Calculated properties

crystal  case  functional  remark  result
V_Si near the Si4O5N2/Si(001) interface  Si side of interface 1, 1.0 Å in, 1×O + 3×Si bonding  r²SCAN  one site in one model; a nearby site is lower; a lower state of another sort isn't counted; the same calculation in HSE06 missed its lab check  defect effective U parameter centered on charge state 0 0.89 eV
Ni interstitial in a-WO3  net charge +3, mean of per-cell minimum-energy sites  r²SCAN  this method missed its lab check; a learned potential made the glass; charge or spin leaves the guest in some cells  minimum interatomic distance to Ni 1.85 Å